First-principles data

Calculations on InGa₂N₂As (Imm2, no. 44) with DFT-HSE06 (remark: doubtful: it includes the strain energy of another functional's geometry) yield a formation energy of -0.09 eV per atom.
With SevenNet-0 (machine-learned potential), we obtain for the intermetallic CaSc₄Ni₅ (110) surface (P4/mmm, no. 123) (t_film = 6.7 Å) a surface energy of 1.00 J/m².
With DFT-PBEsol, we obtain for the Rb₂PdF₃Cl (110) surface (Amm2, no. 38) (t_film = 5.3 Å) a surface energy of 0.23 J/m².
Calculations on a neutral Mg-on-Zn antisite (site 2 of 4) in intermetallic Mg₃Zn₈Sn (P3m1, no. 156) (supercell size: 36 atoms, reference: pure elements) with vdW-DF2 (remark: doubtful: it includes the strain energy of another functional's geometry) yield a formation energy of 0.04 eV.
With SevenNet-l3i5 (machine-learned potential), we obtain for Sc2Nb2BiAs (Cmcm) a volume of 21.0 Å³ per atom.
With DFT-PBEsol, we obtain for the (101) surface of Co2PtNi2Al5 (P4/mmm) (11.1 Å film) a surface energy of 2.53 J/m².
With DFT-HSE06, we obtain for Be₆Hg₂MgZn₃Te₁₂ (Cm, no. 8) a hole mass (harmonic mean over directions) of 0.436 m_e and an energy of mixing from Be3HgZn2Te6 and Be3HgMg2Te6 in the P3m1 structure of 2.018 meV/atom.
With DFT-PBEsol, we obtain for KRb5Au2Br4 (C2/m) a static dielectric constant of 5.7.